First-principles data

| formula | space group | functional | result |
|---|---|---|---|
| BiTi2Zr | Cmcm | r2SCAN meta-GGA | maximum spin moment within an atomic sphere 0.70 μB |
| Ru7Ba2O18 | P-1 | r2SCAN meta-GGA | maximum spin moment within an atomic sphere 1.20 μB |
| TiV5P6O24 | P1 | r2SCAN+U | maximum spin moment within an atomic sphere 2.16 μB |
| Mn2TiV3P6O24 | P1 | r2SCAN+U | maximum spin moment within an atomic sphere 4.35 μB |
| MoSc2MgO6 | P1 | r2SCAN+U | maximum spin moment within an atomic sphere 1.07 μB |
| FeP2O7 | P-1 | r2SCAN+U | maximum spin moment within an atomic sphere 4.03 μB |
| Fe2V6Ti | C2/m | r2SCAN meta-GGA | maximum spin moment within an atomic sphere 1.38 μB |
| AgW(PO4)2 | C2/m | r2SCAN+U | maximum spin moment within an atomic sphere 0.47 μB |
| MnCdTl2F6 | Fm-3m | r2SCAN+U | maximum spin moment within an atomic sphere 4.24 μB |
| MgMn2I6 | C2/m | r2SCAN+U+rVV10 | maximum spin moment within an atomic sphere 4.63 μB |
| CoMg6O8 | Fm-3m | r2SCAN+U | maximum spin moment within an atomic sphere 1.05 μB |
| CoLaSb2 | I4/mmm | r2SCAN meta-GGA | maximum spin moment within an atomic sphere 1.46 μB |
| LiLa4CoO8 | Cmmm | r2SCAN+U | maximum spin moment within an atomic sphere 1.70 μB |
| ZnV6 | R-3 | r2SCAN meta-GGA | maximum spin moment within an atomic sphere 0.65 μB |
| Mn3Zr | R-3m | r2SCAN meta-GGA | maximum spin moment within an atomic sphere 3.40 μB |
| Rh6V5Si | Immm | r2SCAN meta-GGA | maximum spin moment within an atomic sphere 1.26 μB |
| Ga2Pt4CrSc | P4/mmm | r2SCAN meta-GGA | maximum spin moment within an atomic sphere 3.31 μB |
| CuRh2Ni | I-4m2 | r2SCAN meta-GGA | maximum spin moment within an atomic sphere 0.33 μB |
| Sn3NiCo2Sc3 | P-62m | r2SCAN meta-GGA | maximum spin moment within an atomic sphere 1.17 μB; avg. spin splitting (VBM − 1 eV to VBM) 0.007 eV; mean spin-splitting energy over the first 1 eV of the unoccupied bands 0.008 eV; maximum current spin polarization 0.0 %; energy of the lowest competing magnetic order relative to the lowest altermagnetic order 1.1 meV per magnetic atom |
| GaCu3Ca2Sr2O9 | Ima2 | r2SCAN meta-GGA | maximum spin moment within an atomic sphere 0.24 μB; avg. spin splitting (VBM − 1 eV to VBM) 0.002 eV; mean spin-splitting energy over the first 1 eV of the unoccupied bands 0.00 eV |
| Y7Fe2Te2 | Imm2 | r2SCAN meta-GGA | maximum spin moment within an atomic sphere 2.58 μB |
| BaFe2Si2 | I4/mmm | r2SCAN meta-GGA | maximum spin moment within an atomic sphere 2.19 μB |
| Ga2Cr3TiC2 | P3m1 | r2SCAN meta-GGA | maximum spin moment within an atomic sphere 1.98 μB |
| Al4Fe5Ti | P4/mmm | r2SCAN meta-GGA | maximum spin moment within an atomic sphere 2.29 μB |
| RhFeZr4 | P4/mcc | r2SCAN meta-GGA | maximum spin moment within an atomic sphere 1.55 μB |
| CoRa3O5 | I4/mcm | r2SCAN+U | maximum spin moment within an atomic sphere 2.95 μB |
| CrMgSF5 | P-1 | r2SCAN+U | maximum spin moment within an atomic sphere 2.41 μB |
| PdSbO4 | P2/c | r2SCAN meta-GGA | maximum spin moment within an atomic sphere 0.55 μB |
| PdRhV | I4mm | r2SCAN meta-GGA | maximum spin moment within an atomic sphere 0.85 μB |
| PuAuBr6 | C2/m | r2SCAN+rVV10 | maximum spin moment within an atomic sphere 4.05 μB |
| Rh2PdCs2S4 | Fmmm | r2SCAN+rVV10 | maximum spin moment within an atomic sphere 0.67 μB; energy of the lowest competing magnetic order relative to the lowest altermagnetic order -80 meV per magnetic atom |
| Al2La3Si2 | Immm | r2SCAN meta-GGA | maximum spin moment within an atomic sphere 0.19 μB |